BeZn2Te3 in P3m1, under 2 GPa pressure by DFT-r2SCAN → cell volume per atom 25.7 Å3/atom
ordered AlP0.25As0.25Sb0.5 in R3m by DFT-PBEsol → cell volume per atom 25.2 Å3/atom
ordered Cd0.25Zn0.75S0.25Se0.75 in Cm by DFT (LDA) → cell volume per atom 22.7 Å3/atom
ordered Mg0.8Zn0.2Se in R3m, under 1.5 GPa pressure by DFT-PBEsol → cell volume per atom 24.7 Å3/atom